DFT results

[PBEsol] B1 MgO, +2% biaxial strain in the (001) plane: lowest q = 0 optical phonon frequency ν_opt (minus sign if imaginary) = 330.6 cm⁻¹, mean electronic dielectric constant ε_∞ = 3.201, direction-averaged n(0) = 1.789, signed birefringence (n_ε − n_ω) = -0.022; vs experiment: unstrained MgO (Fm-3m): electronic permittivity 3.01 (single crystal, two-oscillator Lorentz fit, IR reflectance dispersion analysis), refractive index 1.71 (infrared, 1-5 um)
[PBE] RuWMo2 in Fm-3m, #225: lowest q = 0 optical phonon frequency ν_opt (minus sign if imaginary) = -65.02 cm⁻¹
[PBEsol] TaMoCo2 in Cmmm, #65, +1.2% shear strain between [001] and [100]: lowest q = 0 optical phonon frequency ν_opt (minus sign if imaginary) = 65.12 cm⁻¹
[SevenNet-l3i5 (machine-learned potential)] W2ZnAl in P4/mmm, #123: lowest q = 0 optical phonon frequency ν_opt (minus sign if imaginary) = 80.82 cm⁻¹